| Crystal | Case | Theory | Remark | Mean Bader charge on the bonded Si neighbors before the kick [e] |
|---|---|---|---|---|
| Si(111), with one H on each top Si atom, then modified (H replaced by I: 0.9 per nm²) | recoil ejection of I from the surface, kick along the outward normal to the I atom, which has 1 I-Si bond to the surface and is outermost, 1.15 nm² cell at 0 K | r2SCAN | Bader's method divides the host's own bonds unreliably | 0.22 |